When the (010) Ag3In2BiO6 surface (space group C2/m) (10.2 Å thick layer) is calculated with PBEsol+D3(BJ), the electron affinity (EA) is 3.44 eV. We ran r²SCAN on the (10-10) surface of Sc2InN3 (space group P-3m1) (5.6 Å film) and found that its electron affinity (EA) is 3.34 eV. We ran PBE+D3(BJ) on the (010) distrontium cuprate surface (space group Immm) (8.0 Å thick layer) and found that its electron affinity (EA) is 2.97 eV. We ran PBE+D3(BJ) on the (110) surface of LiF (space group Fm-3m) (7.2 Å film) and found that its electron affinity (EA) is 1.11 eV. Experiment gives LiF (Fm-3m) an electron affinity of 1 eV (nanostructure, 15 nm nanocrystalline film on Si(001), not epitaxial, (e). We ran GGA-PBE on the (10-10) surface of Sc2InAl3N6 (space group P31m) (4.9 Å film) and found that its electron affinity (EA) is 2.71 eV. When a nanosheet of Hf2ZrS6 (space group C2/m) (1-layer) is calculated with DFT-LDA, the electron affinity (EA) is 5.57 eV. When the (11-20) ordered Ge0.25Si0.75 surface (space group P3m1) (H-terminated 7.7 Å slab) is calculated with HSE06@PBE, the electron affinity (EA) is 2.92 eV. When the (10-10) surface of Na2LiF3 (space group P-3m1) (5.5 Å film) is calculated with WC, the electron affinity (EA) is 1.28 eV. When a sheet of HfSn3S8 (space group P-3m1) (2 layers) is calculated with r²SCAN+D3(BJ), the electron affinity (EA) is 5.81 eV. We ran GGA-PBE on the (11-20) ordered SnS0.5Se0.5 surface (space group R-3m) (8.3 Å thick layer) and found that its electron affinity (EA) is 3.75 eV. When the (010) GaAl2P3 surface (space group Imm2) (5.8 Å thick layer) is calculated with HSE06@PBE, the electron affinity (EA) is 4.79 eV. When the (10-10) surface of wurtzite GaP (space group P63mc) (10.0 Å film) is calculated with GGA-PBEsol, the electron affinity (EA) is 3.89 eV. As measured, GaP (cubic, F-43m) has an electron affinity of 4 eV. When the (100) surface of HfTiO4 (space group C2) (4.9 Å film) is calculated with GGA-PBEsol, the electron affinity (EA) is 4.18 eV. We ran PW91 on the (110) surface of HfNiSi (space group F-43m) (4.0 Å film) and found that its electron affinity (EA) is 3.33 eV. When the (0001) surface of ilmenite-type MgSnO3 (space group R-3) (18.8 Å film) is calculated with HSE06@PBE, the electron affinity (EA) is 2.94 eV. We ran PBE+D3(BJ) on a nanosheet of 1T-platinum diselenide (2 ML) and found that its electron affinity (EA) is 4.57 eV.